Computed values

Hf3ZrO8 (P-4m2)
functional: GGA-PBE
remark: doubtful
harmonic mean of the directional hole effective masses: 1.264 m0

ordered Sn0.5Si0.5C (P6_3mc), +4.5% [1-100]/[0001] shear strain
functional: GGA-PBEsol
remark: doubtful
average electron effective mass: 0.31 m0